First-principles data

Compound & Case & Method & Quadrupolar coupling constant CQ for nitrogen-14 [MHz] & Spin density integrated over the atom's Voronoi cell [electrons] \\
\hline
2H-aluminum nitride & aluminum-site vanadium, charge -1, spin 3/2, about C1 symmetry, nucleus: N with 3 Al at 1.83 to 1.85 Å and 1 V at 2.07 Å, 2.07 Å from the atom with the most spin & r2SCAN on HSE06 geometries & 0.24 & 0.065 \\